First-principles data

| Formula | Symmetry | System | Functional | Remark | Result |
|---|---|---|---|---|---|
| the reaction CH3NH* → CH3* + NH* on Al-terminated γ-TiAl(110) | - | - | r2SCAN+rVV10//rev-vdW-DF2 | not checked against measurements; the slab's lower magnetic state isn't used | reaction energy with each species adsorbed separately -0.45 eV |
| the aqueous equilibrium [Co(C5H7O2)(H2O)4]⁺ ⇌ [Co(C5H7O2)(OH)(H2O)2] + H2O + H⁺ | - | ligand, in any protonation state: acetylacetonate | LC-ωPBE-D3(BJ)/SMD//B3LYP-D4 with no outer waters and a literature proton hydration energy | the same calculation in ωB97M-V/SMD missed its lab check; the method's mean absolute error on like measurements is 4.1 log units | pK_a at 25 °C 11.4 |
| pair of neutral Kr and La atoms in vacuum | - | lowest state identified, atoms colliding head-on, vs. initial relative kinetic energy | scalar-relativistic CCSD(T) | not checked against measurements | distance of closest approach r_0 at E = 1 eV 2.627 Å; distance of closest approach r_0 at E = 10 eV 1.957 Å; distance of closest approach r_0 at E = 30 eV 1.626 Å; distance of closest approach r_0 at E = 100 eV 1.272 Å; distance of closest approach r_0 at E = 300 eV 0.963 Å; distance of closest approach r_0 at E = 1000 eV 0.697 Å |
| elementary step CCHCCH2O* + O* → CCHCCHO* + OH* on Ru(10-11) | - | - | harmonic transition-state theory on RPBE//rev-vdW-DF2 | - | log10 of the site-normalized forward rate constant in s⁻¹ at unit coverages, 200 °C -3.3; log10 of the site-normalized forward rate constant in s⁻¹ at unit coverages, 300 °C -0.4; log10 of the site-normalized forward rate constant in s⁻¹ at unit coverages, 400 °C 1.7; log10 of the backward rate constant in site⁻¹ s⁻¹ at 300 °C and unit coverages -0.6 |
| Si | - | complex of a Bi substitutional and interstitial H, charge 0, atom: Si with 1 H at 1.54 Å, 3 Si at 2.33 Å and 1 Bi at 2.90 Å, 1.5 Å from the defect | r2SCAN ΔSCF | such values missed their lab check; one k-point can split like atoms by about 0.3 eV; the frozen core may make Si's shifts 10 to 20% too large; it gave Si-H's shift the wrong sign | Si 2p BE shift vs. pristine crystal -0.12 eV |
| the aqueous cleavage of the Si-Si bond of Si(OSiH3)2(SiH3)-SiH3 (a cluster model of silicon under its native oxide) by water | - | 3 further explicit waters, in pure water, direct path with no adduct | ωB97M-V/SMD//B3LYP-D4 | this method missed its lab check | reactant complex (RC) electronic energy relative to infinitely separated reactants -25.5 kJ mol⁻¹; electronic energy of the first transition state relative to the separated reactants (Si-O forms, Si-Si breaks and H transfer) 44.3 kJ/mol; electronic energy change from the separated reactants to the intermediate in which the bond is broken and the central atom bears a new group 26.8 kJ mol⁻¹; electronic energy of TS2 (3 H transfers) relative to the separated reactants 35.3 kJ mol⁻¹; E_el(product complex) − E_el(separated reactants) -143.3 kJ mol⁻¹ |
| sinoite (Si2N2O) | - | Zn on the Si site, charge 0, spin 1, about C1 symmetry, nucleus: Si with 1 O at 1.61 Å and 3 N at 1.71 to 1.74 Å, 1.74 Å from the atom with the most spin | HSE06 | the isotropic part lacks core polarization | ²⁹Si A-tensor principal component of least magnitude 14.4 MHz; ²⁹Si hyperfine parameter A_2 (principal values ordered by magnitude) 14.6 MHz; silicon-29 hyperfine interaction along the principal axis of strongest coupling 15.1 MHz |
| wurtzite GaN with Ca on 16.7% of the cation sites and Ti on 16.7% of the cation sites | - | stress-free, one quasi-random Ga32Ca8Ti8N48 cell, uniform polarization reversal through the layered hexagonal structure | r2SCAN+rVV10 | - | volume per cation at the transition state 23.72 Å3; saddle-point c/a ratio 1.335; theoretical VBM–CBM gap (at the transition state) 1.2 eV |
| F migration (outward) at CoSi2(111) (Si termination) | - | 10.1 F/nm² adlayer (5/cell), weakest-bound atom, 2.58–5.16 Å deep → subsurface ≤ 2.58 Å deep, most stable site of each range, rest on the surface | RPBE + harmonic transition-state theory on rescaled rev-vdW-DF2 geometries and vibrations | not checked against measurements; the thin clean slab is slightly more stable with its upper planes slid | decimal logarithm of the rate constant k in reciprocal seconds at 200 °C 8.1; decimal logarithm of the rate constant k in reciprocal seconds at 300 °C 8.9; decimal logarithm of the rate constant k in reciprocal seconds at 400 °C 9.5 |
| amorphous In-Ga mixed oxide with a molar In-to-Ga ratio of 2:1 | - | In atom (bonded to 5 O; to 6 O without the defect; 2.82 Å from the defect) at interstitial H (charge +1; as a hydroxyl; nearest metals Ga at 2.5 Å, Ga at 2.6 Å, Ga at 2.6 Å, In at 2.8 Å and In at 2.9 Å) | r2SCAN | such values missed their lab check, which had only other elements; a learned potential made the glass | C_Q (e²qQ/h) of ¹¹⁵In 268 MHz; EFG asymmetry parameter η 0.34 |
| gas-phase ion-pair formation e⁻ + MoMeCl3 → MoCl3⁻ + CH3⁺ + e⁻ | - | - | B2GP-PLYP-D3(BJ)//ωB97X-D3(BJ) | not checked against measurements | thermochemical reaction threshold ΔE(0 K) 9.70 eV |
| outward diffusion of O at the Ta(110) surface | - | 1.6 O atoms/nm², from its most stable site up to 2.15 Å deep to that on the surface | rev-vdW-DF2 | - | overall energy barrier without zero-point correction 0.18 eV; zero-point energy correction to the barrier -0.02 eV; frequency factor at 300 °C 6.2e+12 s⁻¹ |
| amorphous Ga-Zn mixed oxide with a molar Ga-to-Zn ratio of 2:1 | - | Ga atom (neighbours O at 1.82, 1.83, 1.83 and 1.85 Å; nearest metal Zn at 3.03 Å; 4.66 Å from the defect) at an O vacancy holding one H (charge 0; as H on metal; the missing O was bonded to 3 Ga; nearest metals Ga at 1.7 Å, Ga at 1.7 Å, Ga at 2.0 Å, Ga at 3.3 Å and Zn at 3.4 Å) | r2SCAN | not checked against measurements; a learned potential made the glass; this method's Ga and In couplings were 30 to 70% too small in two measured radicals; the isotropic part lacks core polarization; this form is never the stable one in HSE06 | isotropic average Tr(A)/3 of the ⁶⁹Ga hyperfine tensor 44.5 MHz; gallium-69 principal hyperfine value of least magnitude 42.5 MHz; ⁶⁹Ga hyperfine tensor eigenvalue of second-largest magnitude 42.9 MHz; principal ⁶⁹Ga hyperfine coupling constant of largest magnitude 48.0 MHz |
| t-HfO2 (space group P42/nmc) with 12.5% Ce placed in adjacent cation planes in turn, the planes perpendicular to c of the polar phase | - | Hf28Ce4O64 periodic cell, no epitaxial constraint, relaxed lattice | r2SCAN+rVV10 | the tetragonal cell is distorted, and is tetragonal only on average | average Born effective charge of Ce 5.30 e; average Born effective charge of Hf 5.30 e; average Born effective charge of O -2.65 e |
| hydrogenated amorphous silicon carbide (a-SiC:H, 42 at.% H, Si40C44H60 cell) | - | reaction Si-CH3 + HCl → Si-Cl + CH4 of one molecule with one Si-CH3 bond, for cleavage of one typical Si–C bond of length 1.89 Å, Si center bound to 4 C, departing C bound to 3 H and 1 Si, angles at C of 111°, 111° and 112° to the bond | PBE0-D3(BJ) on r2SCAN+rVV10 geometries | barely checked against measurements; the glass is a bond-switching model; probably about 0.2 eV too low, to judge by coupled cluster on molecules | E_TS (vs. free gas + empty glass) 1.36 eV; ΔE‡ relative to the molecule's lowest minimum beside the bond 0.78 eV |
| In-Ga-Zn oxide (amorphous, 3:2:1 metal atomic ratio) | - | O atom (bonded to 2 Ga and 1 Zn; 3.37 Å from the defect) at an O vacancy holding one H (charge +1; as H on metal; the missing O was bonded to 2 In and 2 Ga; nearest metals In at 2.0 Å, Ga at 2.3 Å, In at 2.3 Å, Ga at 2.4 Å and In at 2.9 Å) | r2SCAN | not checked against measurements; a learned potential made the glass; without the cell's charged background, about 0.2 eV higher per unit of positive charge; with the core hole its sign may differ | initial-state O 1s core-level shift (CLS) from the mean O binding energy in the defect-free film -0.33 eV; initial-state ΔBE(O 1s) vs. the same atom without the defect 0.04 eV |
| cleavage of the SiCl2–AsH3 bond in gas-phase SiCl2(AsH3) | - | - | ωB97M-V//ωB97X-D3(BJ) | not checked against measurements | ΔE_diss(0 K) 0.15 eV |
| gaseous GaC12H27O3 in the saturated vapor over solid Ga2(OtBu)6 | - | molecular crystal, space group P-1, 1 formula unit per primitive cell, hypothetical packing copied from the In analogue, an ordered model of a disordered crystal | r2SCAN-D4//rev-vdW-DF2 | the same calculation in rev-vdW-DF2 missed its lab check on differences between like compounds; melting and decomposition are ignored; this method overstates metal-organics' vapor pressures, on average over tenfold | y_i at T_sat(1 Torr) 7.5e-07 |
| In-Ga-Zn oxide (amorphous, 1:3:2 metal atomic ratio) | - | Ga atom (bonded to 4 O; 3.64 Å from the defect) at interstitial H (charge -1; as a hydroxyl; nearest metals Zn at 2.4 Å, In at 2.7 Å, Ga at 2.7 Å, Zn at 2.7 Å and In at 2.8 Å) | r2SCAN | such values missed their lab check; a learned potential made the glass; metals trap two of the electrons, and in HSE06 such forms are almost never as stable as charge +1; includes a lasting rearrangement of the glass | ⁷¹Ga quadrupole coupling C_Q (eQV_zz/h) -13.9 MHz; EFG asymmetry parameter η 0.58 |
| gaseous Co(CO) | - | name: carbonylcobalt | ωB97M-V//ωB97X-D3(BJ) | not checked against measurements; unsure, as CCSD(T) disagrees; spin-contaminated | adiabatic electron affinity 0.61 eV |
| non-crystalline Al3Li | - | rapidly cooled from the melt, vibrations excluded | r2SCAN + Kubo-Greenwood on PBEsol geometries | this method missed its lab check on glasses; a learned potential made the glass | residual electrical resistivity ρ_res 49.3 μΩ·cm |
| the aqueous cleavage of the Al-O bond of Al(OH)2(H2O)-OSi(OH)3 (a cluster model of a silicate of Al) by two HF | - | 3 further explicit waters, etchant at 1 mol/L, its parts already together, a path on which the metal first binds the new group | r2SCAN-D4/SMD//B3LYP-D4 | this method missed its lab check; the metal has fewer neighbors than in many solids, so may react far more easily than its film; the metal may hold too few waters; ωB97M-V's barriers on metals are below measured ones; forms with a further bridge, which can be much lower, were left out | maximum Gibbs energy rise from the reactants or any minimum to a later transition state at 25 °C 36.7 kJ mol⁻¹; per-bond log10 TST rate (rate in s⁻¹) for 1 M preassociated etchant at T = 25 °C 6.4 |
| zinc blende GeSi | F-43m, no. 216 | Ag on the Ge site | HSE06 | less sure for a partly filled d or f shell | (+/0) charge transition level above the VBM 0.17 eV; (+/0) charge transition level below the CBM 0.92 eV; (0/-) charge transition level above the VBM 0.52 eV; (0/-) charge transition level below the CBM 0.57 eV |
| pair of neutral Sc and Cu atoms in vacuum | - | lowest state identified, atoms colliding head-on, vs. initial relative kinetic energy | scalar-relativistic CCSD(T) | not checked against measurements; less sure, as one determinant describes the pair poorly | distance of closest approach r_0 at E = 10 eV 1.428 Å; distance of closest approach r_0 at E = 30 eV 1.190 Å; distance of closest approach r_0 at E = 100 eV 0.932 Å |
| α-cristobalite SiO2 (101) with silanol number α_OH = 4.9 nm⁻² (single silanols) | - | O atom (in CHCl2HfO2; bonded to C and Hf; one of 2 alike) of the adsorbed product of the step O-HfCl3* + HCOOH → O-HfCl2(O2CH)* + HCl (earlier: HfCl4 binds at O-H and loses Cl as HCl), coverage 0.61 × 10¹⁴ cm⁻² | r2SCAN ΔSCF on r2SCAN+rVV10 geometries | not checked against measurements; the product may have lower forms | O 1s binding energy minus that of O bonded to C in gaseous HCOOH -0.35 eV; O 1s XPS shift due to initial-state effects, relative to C-bound O in HCOOH vapor 1.06 eV; O 1s final-state shift (screening part only) vs. C-bonded O in HCOOH(g) -1.41 eV |
| adsorbed W(C6H6) on W(110) | - | - | rev-vdW-DF2 | - | Bader charge on the adsorbate (net) 0.11 e; work function change upon adsorption at one adsorbate per 1.14 nm² -0.98 eV; maximum harmonic vibrational wavenumber of the adsorbate 3121 1/cm |
| a-InGaZnO4 (low density, 5.24 g/cc) | - | O atom (bonded to 2 Ga and 1 Zn; 3.10 Å from the defect) at interstitial H (charge -1; as a hydroxyl; nearest metals Zn at 2.4 Å, Zn at 2.4 Å, Ga at 2.6 Å, In at 2.9 Å and In at 3.5 Å) | HSE06 on r2SCAN geometries | such values missed their lab check; a learned potential made the glass; it may ionize in a larger cell; metals trap two of the electrons, and in HSE06 such forms are almost never as stable as charge +1 | C_Q(¹⁷O) 5.92 MHz |
| scission of surface-bound CCHNC into surface-bound CHC and CN on Ni(111) | - | - | RPBE//rev-vdW-DF2 | not checked against measurements | reaction energy with each species adsorbed separately 0.20 eV |
| fluorosilicate glass (SiOF) with 7% F (modelled as Si36F8O68) | - | reaction Si-O + NH3 → Si-NH2 + H-O of one molecule with one Si-O bond, at one 1.61 Å bond picked for a low transition state, with the attacked Si bonded to 1 F and 3 O, and the leaving O to 2 Si at an angle of 135° to the bond | transition-state theory on r2SCAN+rVV10 | not checked against measurements; the glass is a bond-switching model; other bonds change too; no tunnelling or back reaction | log10 of the number of reactions per bond per second at 400 °C when equilibrated with the gas at 1 bar -0.5; log10 of the number of reactions per bond per second at 900 °C when equilibrated with the gas at 1 bar 1.7 |
| gas-phase reaction GaBr3(PMe3) → GaBr3 + PMe3 | - | - | a collision-limit estimate on ωB97M(2)//PBE0-D3(BJ) | not checked against measurements | upper-bound log10 k(p→∞) at 200 °C, with k in s⁻¹ 2.4; upper-bound log10 k(p→∞) at 300 °C, with k in s⁻¹ 5.2; upper-bound log10 k(p→∞) at 400 °C, with k in s⁻¹ 7.2 |
| reaction AlH2(Cp)* → AlH(Cp)* + H* on Al-terminated RuAl(100) | - | - | rev-vdW-DF2 | this method missed its lab check; the saddle has no imaginary mode on a rigid slab | E_a from the adsorbed reactant 0.99 eV; transition-state energy referenced to the vapour-phase reactant -1.49 eV |
| TiN(100) (clean surface) | - | reaction [C4H9S]* + W(CO)6 → [C4H9S]W(CO)5* + CO at a full inhibitor layer of butanethiol (bound by BuSH → C4H9S* + ½ H2; 5.6 per nm²), less one molecule per cell,, 1.78 nm² periodic slab model | rev-vdW-DF2//r2SCAN+rVV10 | not checked against measurements; a higher saddle may lie on the way; a structure isn't fully relaxed; an unconfirmed saddle; the reference layer relaxed to a lower form | activation barrier relative to the adsorbed state 3.25 eV |